Calculated properties

compound; space group; case; method; remark; result
reaction Ir(acac)(CO)2* → Ir(acac)(CO)* + CO* on Ir(211) precovered with 6.6 CH3 per nm²; -; 1.82 nm² cell, acac: acetylacetonate; RPBE//rev-vdW-DF2; -; "saddle-point energy with respect to the gaseous reactant 2.54 eV; ΔETS relative to the clean surface (gas-phase reference for both) 4.53 eV"
otherwise H-covered Si(110); -; "band of the antisymmetric deformation of SiH3 bonded to Si (mixed with the antisymmetric deformation of SiH3 bonded to Ge; 2 modes per cell) at the reacting site after the step Si2H6(g) → SiH3* + SiH3* (at two bonded surface atoms (bare Si and bare Ge)), 1.3 nm² cell"; GGA-PBEsol; the product may have lower forms; mean harmonic wavenumber weighted by IR intensity 873 cm^-1
the reaction SiH(CH3)3* → SiH(CH3)2* + CH3* on Ru(0001) precovered with 11.8 F per nm²; -; 1.02 nm² cell; rev-vdW-DF2; "this method missed its lab check on clean surfaces' barriers; only an estimate, as no saddle converged; the clean surface's value is doubtful"; ΔETS relative to the clean surface (gas-phase reference for both) 0.63 eV
low-cristobalite SiO2(101) (single-silanol coverage: 4.9 nm⁻²); -; "band of the Si-O stretch of OH bonded to Si (the higher in wavenumber of 2 such; one mode per cell) at the reacting site after the step Mg-O-H* + Hf(NMe2)4 → Mg-O-Hf(NMe2)3* + HNMe2 (earlier: MgCp2 binds at O-H and loses Cp as CpH, then H2O replaces the grafted group's Cp with OH, releasing CpH), cell covering 1.6 square nanometres"; GGA-PBEsol; "not checked against measurements; the product may have lower forms"; surface-normal component of the infrared intensity per cell 49 km/mol
β-SiC; -; Mg_{Si} center, 3C polytype, charge 0, spin 1, about C3v symmetry, nucleus: Mg with 4 C at 2.04 to 2.14 Å, part of the defect, 2.13 Å from the atom with the most spin; PBEsol on HSE06 geometries; the isotropic part lacks core polarization; "isotropic hyperfine constant a(²⁵Mg) 2.91 MHz; anisotropic ²⁵Mg hyperfine coupling constant b (A∥ = a + 2b) 1.40 MHz"
β-Ga2O3; C2/m; Mo_{Ga} center, charge 0, spin 3/2, on the Ga site with 6 O at a mean 2.00 Å, about Cs symmetry, nucleus: Ga with 4 O at 1.83 to 1.87 Å, 3.43 Å from the atom with the most spin, mean of 2 alike; r2SCAN on HSE06 geometries; -; "⁶⁹Ga nuclear quadrupole coupling eQV_zz/h 14.8 MHz; ∫(ρ↑ − ρ↓) dV over the atom's Voronoi cell 0.004 electrons"
WSi2; I4/mmm; free-standing (110) slab, 1.14 nm thick,, 5 layers of atoms, upper face decorated with ordered nitrogen adatoms at an areal density of 5.6 nm⁻²; r²SCAN; -; "N height above the topmost atom of the film 1.04 Å; shortest N(ads)–Si interatomic distance 1.84 Å; shortest N(ads)–W interatomic distance 1.99 Å"
MgZnSe2; P-4m2; P on Se's site, an ordered alloy, with the pure elements as reservoirs; HSE; not checked against measurements; formation energy at the VBM for charge state -1 3.74 eV
bixbyite In2O3; Ia-3; Ag_{In} center, charge -1, spin 1/2, on the In site with 6 O at a mean 2.19 Å, about C2 symmetry, nucleus: In with 6 O at 2.09 to 2.22 Å, 3.43 Å from the atom with the most spin, mean of 2 alike; HSE; the isotropic part lacks core polarization; "isotropic hyperfine coupling constant a_iso for ¹¹⁵In -17.9 MHz; axial component of the ¹¹⁵In hyperfine tensor, (A∥ − a_iso)/2 0.36 MHz"
orthorhombic YF3; -; Ar_{i} center; r²SCAN; -; "Bader charge on Ar for defect charge state q = 0 0.02 e; Bader charge on Ar for defect charge state q = -2 0.00 e; Bader charge on Ar for defect charge state q = -4 -0.01 e"
amorphous In-Ga-Zn-O (In:Ga:Zn = 1:3:6); -; "O atom (neighbours Ga at 1.86 Å (which has 3 O), Zn at 1.93 Å (5 O), Zn at 1.99 Å (4 O); 3.92 Å from the defect) at an O vacancy holding one H (charge 0; as H on metal; the missing O was bonded to 2 Ga and 2 Zn; nearest metals Ga at 1.8 Å, Ga at 2.1 Å, Zn at 2.5 Å, Zn at 2.9 Å and Zn at 2.9 Å)"; HSE06 on r2SCAN geometries; "not checked against measurements; a learned potential made the glass; this form is never the stable one in HSE06"; "¹⁷O a_iso -64.0 MHz; smallest-magnitude ¹⁷O A-tensor principal component -49.2 MHz; principal value of A(¹⁷O) with the second-largest magnitude -49.4 MHz; largest-magnitude ¹⁷O A-tensor principal component -93.3 MHz"
ScAl; Pm-3m; free-standing (100) slab, 0.84 nm thick,, 5 atomic layers, symmetric Al termination; PBEsol on rescaled r2SCAN geometries; not checked against measurements; "excess energy with respect to bulk at 0 K with metallic aluminum as the reference for surplus atoms 0.354 eV/atom; excess energy per unit nominal surface area at 0 K with metallic aluminum as the reference for surplus atoms 1.27 J/m^2"
transition state of the gas-phase protolysis Ru(acac)2(CO)2 + H2O2 → Ru(acac)(OOH)(CO)2 + Hacac; -; "singlet path; Hacac: acetylacetone (enol), acac: acetylacetonate"; ωB97X-D3(BJ); -; "Ru···O separation in the bond undergoing cleavage 2.06 Å; Ru-O Mayer bond order (breaking bond) 0.46; H···O separation in the bond undergoing cleavage 1.35 Å; H-O Mayer bond order (breaking bond) 0.32; d(Ru–O) of the forming bond 2.07 Å; MBO of the forming Ru–O bond 0.52"
bare hexagonal La2O3(0001); -; ordered monolayer of the thiol C4H10S (R-SH → RS* + H*, R = butyl, H* on a surface anion), grafting density 3.74 molecules/nm², 2 per simulation cell; rev-vdW-DF2; includes a rearrangement of the surface; "n(gauche) for the tail bonds 0 per cell; average number of bonds to the surface 3 per molecule; average S–La bond length (molecule–surface) 3.10 Å"
amorphous In-Ga-Zn-O (In:Ga:Zn = 1:4:1); -; "Zn atom (bonded to 4 O; 2.67 Å from the defect) at interstitial H (charge -1; as a hydroxyl; nearest metals Zn at 2.4 Å, Ga at 2.5 Å, In at 2.6 Å, Zn at 2.7 Å and Zn at 2.7 Å)"; HSE06 on r2SCAN geometries; "such values missed their lab check; a learned potential made the glass; it may ionize in a larger cell; metals trap two of the electrons, and in HSE06 such forms are almost never as stable as charge +1"; nuclear quadrupole coupling constant C_Q of ⁶⁷Zn 31.5 MHz
short-circuited Rh/o-Hf0.5Zr0.5O2/Rh heterostructure (polar Pca2_1 phase, all layers (111)-oriented); -; 6 cation planes thick, ordered alloy, fcc Rh strained to fit the film, abrupt single-domain model, polarization counted from cubic fluorite, with 1 O removed for each outermost cation at its top interface, polarized toward the top interface, planes counted from the interface that the polarization points away from; r2SCAN+rVV10; not checked against measurements; "polar cation–anion off-centring along the film normal in cation layer 1 0.11 Å; polar cation–anion off-centring along the film normal in cation layer 2 0.15 Å; polar cation–anion off-centring along the film normal in cation layer 3 0.14 Å; polar cation–anion off-centring along the film normal in cation layer 4 0.14 Å; polar cation–anion off-centring along the film normal in cation layer 5 0.13 Å"
one Hf adatom at the A step of Co(0001), the step with a square microfacet; -; -; RPBE; -; "distance to the closest Co atom at the foot of the step 2.47 Å; AIM atomic charge at the step's foot 1.11 e; magnitude of the Hirshfeld spin moment at the step's foot 0.62 μB"
WC; P-6m2; free-standing 1.86 nm diameter [2-1-10] nanowire, 76 atoms per repeat, as W38C38; r²SCAN; -; "proportion of bulk bonds up to 2.64 Å long missing from the unrelaxed as-cut structure 12 %; ratio of undercoordinated to total atoms Nuc/N_tot for the ideal bulk truncation 33 %"
one boron atom introduced into the amorphous WSi2 structure; -; in one cell, at the most stable site, with nearby atoms Si 1.97, Si 2.04, Si 2.10, W 2.24, W 2.25, W 2.32 Å away, without zero-point energy; r²SCAN; "not checked against measurements; a site's energy may be too low, if the glass itself settled; a learned potential made the glass"; lowest-energy-site solution energy per atom vs. α-rhombohedral B -0.34 eV
GaAs (F-43m) with Ti on 3.12% of the Ga sites (6.9×10²⁰ cm⁻³); -; periodic array of neutral dopants, at the undoped r2SCAN lattice, site symmetry -42m, no spin-orbit coupling; LAK on r2SCAN geometries; "not checked against measurements; another form is close in energy, and other methods may prefer it"; "energy shift on doping of the lowest component of the split valence band maximum in the majority-spin channel -0.136 eV; spectral wt. (lowest VB-edge sublevel, maj. spin) 30 %; doping-induced valence-band-edge shift ΔEv for the second-lowest split component (majority spin) -0.089 eV; spectral weight of the second-lowest VBM-derived level (majority spin) 63 %"
2H-AlN; -; (Y_{Al} + B_{Al}) complex, charge -1, spin 1/2, about Cs symmetry, nucleus: Al with 4 N at 1.85 to 1.90 Å, 4.6 Å from the atom with the most spin; DD-PBE0 on HSE06 geometries; -; "²⁷Al CQ 2.45 MHz; ∫(ρ↑ − ρ↓) dV over the atom's Voronoi cell 0.007 electrons"
gas-phase ligand-exchange reaction Ir(CH3)F5 + Al(CH3)3 → Ir(CH3)2F4 + Al(CH3)2F; -; -; PBE0-D3(BJ)//ωB97X-D3(BJ); "not checked against measurements; strong spin-orbit coupling is left out"; molar reaction enthalpy ΔrH at T = 298 K -274.2 kJ/mol
Al3Ir; P63/mmc; free-standing 0.45 nm diameter [0001] nanowire, 8 atoms per repeat, as Al6Ir2, 300 K, current along the wire; PBEsol on rescaled r2SCAN geometries; "not checked against measurements; partly reconstructed from the ideal cut; run without spin, though it may be magnetic"; "conductance in the ballistic limit (Fermi energy shifted by -0.2 eV) 1.97 G₀; conductance in the ballistic limit (Fermi energy shifted by -0.1 eV) 2.03 G₀; conductance in the ballistic limit (Fermi energy shifted by +0.1 eV) 1.55 G₀; conductance in the ballistic limit (Fermi energy shifted by +0.2 eV) 2.22 G₀"
amorphous HfO2 with 6.7 OH groups/nm²; -; "C atom (in C4H13HfN2O; bonded to 3 H and N; one of 4 alike) of the adsorbed product of the step O-Hf(NMe2)3* + H2O → O-Hf(NMe2)2(OH)* + HNMe2 (earlier: Hf(NMe2)4 binds at O-H and loses NMe2 as HNMe2), coverage = 0.84/nm2"; r2SCAN ΔSCF on r2SCAN+rVV10 geometries; "its lab check passed, but had no case like this; one small patch, and a learned potential made the glass; the product may have lower forms"; EB(C 1s) (adsorbate-free surface E_vac = 0, calibrated to one experimental line) 290.00 eV
gaseous CuCp(OH2); -; name: aqua(cyclopentadienyl)copper; binary-encounter-Bethe (BEB) theory on G0W0 levels//ωB97X-D3(BJ); not checked against measurements; "total electron-impact ionization cross section Q_ion(50 eV) 17.9 Å²; total electron-impact ionization cross section Q_ion(70 eV) 19.3 Å²; total electron-impact ionization cross section Q_ion(100 eV) 19.3 Å²; total electron-impact ionization cross section Q_ion(200 eV) 16.4 Å²; total electron-impact ionization cross section Q_ion(500 eV) 10.4 Å²; total electron-impact ionization cross section Q_ion(1000 eV) 6.55 Å²"
Si2H6 on unpassivated GaN(10-10); -; undissociated, 1.01 molecules/nm²; rev-vdW-DF2//r2SCAN+rVV10; "not checked against measurements; at best metastable, as a reacted form is lower in r2SCAN+rVV10"; binding energy to the surface (negative if bound) -0.63 eV
aqueous cleavage of the Si-O bond of Si(OH)-O at a corner of the cage Si4O6, whose other corners bear H (a cluster model of SiO2) by water (helped by H3PO4); -; 3 added explicit waters, c(etchant) = 1 mol/L, associative path instead of the lowest path located; LC-ωPBE-D3(BJ)/SMD//B3LYP-D4; this method missed its lab check; Gibbs free energy of activation ΔG‡ at 25 °C for the greatest climb from the reactants or any previously reached minimum 68.3 kJ/mol
product complex of the gas-phase ligand exchange Cu(iPr-amd) + BCl3 → CuCl + BCl2N(C(CH3)(NCH(CH3)2))(CH(CH3)2); -; "singlet; iPr-amd: N,N'-diisopropylacetamidinate"; ωB97X-D3(BJ); -; "d(B–N) for the bond formed by the reaction 1.56 Å; Mayer bond order of the B–N bond formed in the reaction 1.71"
H2O(ads) → OH(ads) + H(ads) on acetylacetonate-covered Rh(111) (1.9 ligands/nm²); -; 1.57 nm² cell, acac: acetylacetonate; r2SCAN+rVV10//rev-vdW-DF2; "the same calculation in rev-vdW-DF2 missed its lab check on clean surfaces' barriers; the slab's lower magnetic state isn't used; the clean surface's cell may differ in width"; ΔETS relative to the clean surface (gas-phase reference for both) -0.21 eV
RuSi; Pm-3m; (110)[1-11] shear loading, all other σij = 0; r²SCAN; -; lowest Christoffel eigenvalue ρv² over all propagation directions at 10.5% shear strain 64.5 GPa
a single Co adatom on Ta(110) with Pd in a quarter of its top layer; -; -; RPBE; "the same calculation in r2SCAN+rVV10 missed its lab check on metal adatoms; functionals disagree on its spin; the added element's arrangement is assumed"; adatom adsorption energy, E_ads = E(slab+atom) − E(slab) − E(atom) -3.931 eV
adsorbed F atom on an isolated MoS2 monolayer (2H polytype) with both in-plane lattice constants expanded by 2%; -; -; HSE; such values missed their lab check; "(+/0) CTL above the VBM 0.88 eV; (+/0) CTL below the CBM 0.87 eV; vacuum-referenced (+1/0) charge transition level -5.40 eV; (0/−) CTL above the VBM 1.39 eV; (0/−) CTL below the CBM 0.37 eV; vacuum-referenced (0/-1) charge transition level -4.89 eV"